First-principles data

We ran DFT (r2SCAN) on SrRuNiO6 (P312) and found that its volume per atom is 12.9 Å³/atom.
When InNb5 (P-62m, no. 189) is calculated with PBEsol+DMFT, the highest long-lived on-site d-electron moment in the paramagnetic (PM) phase is 0.146 Bohr magnetons, the largest unscreened (instantaneous) d-shell local moment is 1.765 Bohr magnetons and the mass enhancement m*/m is 1.131.
We ran HISS on GaLiSTe (I2_12_12_1, no. 24) and found that its CBM effective mass is 0.35 m_e.
We ran AFQMC on KNa2MgH5 (Immm) and found that its cohesive energy (E_coh) is 2.132 eV per atom.
When PtAg5 (Pmmm, no. 47) is calculated with GAM, the calculated energy band gap is 0.00 eV.
When BaCaAu2Ag2 (P-3m1) (at 8 GPa) is calculated with DFT (PBEsol), the softest optical mode frequency at q = 0 (negative if unstable) is 52.39 cm-1.
When TaReS3Te (P3m1) is calculated with rVV10, the volume per atom is 20.5 Å³/atom.
We ran PET-OMAD-S (machine-learned potential) on Al2IrRh (Fm-3m, no. 225) and found that its bulk modulus B is 209 GPa.
When ZnHgMg2Se4 (P3m1, no. 156) (cell parameters taken from Mg2HgZnS4) is calculated with hybrid DFT (HSE06), the calculated direct gap E_g,dir is 1.947 eV.
When LaBi2O4I (P4/mmm) is calculated with r2SCAN-L, the calculated direct gap E_g,dir is 1.841 eV.
We ran PET-OMat-S (machine-learned potential) on Ga5InBa4Si2 (Imm2, no. 44) and found that its volume per atom is 29.4 Å³/atom.
We ran optPBE-vdW on CuTi2Ge (P4/mmm, no. 123) and found that its volume per atom is 15.1 Å³/atom.